| formula | space group | case | theory | result |
|---|---|---|---|---|
| CsRbSn₂O₃ | R-3m | -2.4% equibiaxial strain in (10-10), other strain components zero | HSE06 | mean nearest-neighbor separation 2.338 angstrom; minimum distance from Sn to its nearest neighbors 2.035 angstrom; maximum distance from Sn to its first-shell neighbors 2.048 angstrom |
| Ag₂B | P-3m1 | - | r²SCAN | volume per atom 14.1 Å³/atom |